First-principles data

| crystal | symmetry | case | method | remark | l = 1 component of the spin population in the atom's PAW sphere [electrons] |
|---|---|---|---|---|---|
| β-Si₃N₄ | - | Pb dopant on a Si site (PbSi), charge -1, spin 1/2, about Cs symmetry, nucleus: N with 2 Si at 1.65 to 1.66 Å and 1 Pb at 2.15 Å, 2.15 Å from the atom with the most spin, mean of 2 alike | HSE | this charge is never the stable one | 0.124 |
| wurtzite AlN | P63mc | Ga on Al's site next to O on N's site, charge 0, spin 1/2, about Cs symmetry, nucleus: N with 3 Al at 1.87 to 1.89 Å and 1 Ga at 1.96 Å, 1.96 Å from the atom with the most spin, mean of 2 alike | HSE | this charge is never the stable one | 0.029 |